With DFT-r2SCAN, we obtain for the tetragonal FeAl (100) surface in P4/mmm (terminated by Fe over Al) a vacuum work function of 4.15 eV.